## YFe2AsN (space group Cmcm)
r2SCAN results
As NQCC (absolute value): 1.07 MHz
highest-frequency As NQR line: 0.536 MHz
N-site V_zz: 0.78 ×10²¹ V/m²
(V_xx − V_yy)/V_zz at the N site: 0.59
N NQCC (absolute value): 0.385 MHz
highest-frequency N NQR line: 0.346 MHz

## KPO2NH (space group R-3)
r2SCAN results
H NQCC (absolute value): 0.209 MHz
highest-frequency H NQR line: 0.165 MHz

## Ba2Sc2O5 (space group C2/c)
r2SCAN results
Sc NQCC (absolute value): 32.2 MHz
highest-frequency Sc NQR line: 6.84 MHz

## Mn2GaN (space group P6_3/mmc)
r2SCAN results
Ga NQCC (absolute value): 47.3 MHz
highest-frequency Ga NQR line: 23.9 MHz
N-site V_zz: 0.49 ×10²¹ V/m²
(V_xx − V_yy)/V_zz at the N site: 0.81
N NQCC (absolute value): 0.242 MHz
highest-frequency N NQR line: 0.230 MHz

## LaZnZr2N4 (space group Cmcm)
r2SCAN results
Zn NQCC (absolute value): 1.49 MHz
highest-frequency Zn NQR line: 0.406 MHz
Zr-site V_zz: -2.79 ×10²¹ V/m²
(V_xx − V_yy)/V_zz at the Zr site: 0.77
Zr NQCC (absolute value): 11.9 MHz
highest-frequency Zr NQR line: 3.26 MHz

## Mn2ZnC (space group P6_3/mmc)
r2SCAN results
Zn NQCC (absolute value): 20.0 MHz
highest-frequency Zn NQR line: 6.01 MHz
C-site V_zz: 0.42 ×10²¹ V/m²
(V_xx − V_yy)/V_zz at the C site: 0.00

## Ba2SbO2SI (space group P21/m)
r2SCAN+rVV10 results
O NQCC (absolute value): 5.09 MHz
highest-frequency O NQR line: 1.52 MHz
S-site V_zz: 10.5 ×10²¹ V/m²
(V_xx − V_yy)/V_zz at the S site: 0.35
S NQCC (absolute value): 17.6 MHz
highest-frequency S NQR line: 8.98 MHz

## Ba2Ag2SbP (space group P-6m2)
r2SCAN+rVV10 results
Sb NQCC (absolute value): 125 MHz
highest-frequency Sb NQR line: 37.5 MHz
P-site V_zz: -6.02 ×10²¹ V/m²
(V_xx − V_yy)/V_zz at the P site: 0.00

## Y8GeAs3Se4 (space group R-3m)
r2SCAN results
As NQCC (absolute value): 10.1 MHz
highest-frequency As NQR line: 5.31 MHz

## Ca2NiPdN (space group P4/mmm)
r2SCAN results
Ni NQCC (absolute value): 12.2 MHz
highest-frequency Ni NQR line: 6.11 MHz
N-site V_zz: -1.94 ×10²¹ V/m²
(V_xx − V_yy)/V_zz at the N site: 0.00
N NQCC (absolute value): 0.960 MHz
highest-frequency N NQR line: 0.720 MHz

## ScTa(PO4)2(SO4) (space group Cc)
r2SCAN results
Ta NQCC (absolute value): 1490 MHz
highest-frequency Ta NQR line: 313 MHz
S-site V_zz: -2.79 ×10²¹ V/m²
(V_xx − V_yy)/V_zz at the S site: 0.35
S NQCC (absolute value): 4.68 MHz
highest-frequency S NQR line: 2.39 MHz

## Sc2Mg2Hf3 (space group Cmmm)
r2SCAN results
Mg NQCC (absolute value): 4.37 MHz
highest-frequency Mg NQR line: 1.17 MHz

## SrCaCu2Sb2 (space group P-3m1)
r2SCAN results
Ca NQCC (absolute value): 0.166 MHz
highest-frequency Ca NQR line: 0.035 MHz
Cu-site V_zz: 7.69 ×10²¹ V/m²
(V_xx − V_yy)/V_zz at the Cu site: 0.00
Cu NQCC (absolute value): 40.9 MHz
highest-frequency Cu NQR line: 20.4 MHz

## KVOCl4 (space group C2)
r2SCAN+rVV10 results
V NQCC (absolute value): 2.74 MHz
highest-frequency V NQR line: 0.560 MHz
O-site V_zz: -1.16 ×10²¹ V/m²
(V_xx − V_yy)/V_zz at the O site: 0.51
O NQCC (absolute value): 0.721 MHz
highest-frequency O NQR line: 0.207 MHz

## Yb7Ni4InGe12 (space group P4/m)
r2SCAN results
In NQCC (absolute value): 170 MHz
highest-frequency In NQR line: 28.3 MHz

## Cs2LiRhCl6 (space group P-3m1)
r2SCAN+rVV10 results
Cl NQCC (absolute value): 36.6 MHz
highest-frequency Cl NQR line: 18.3 MHz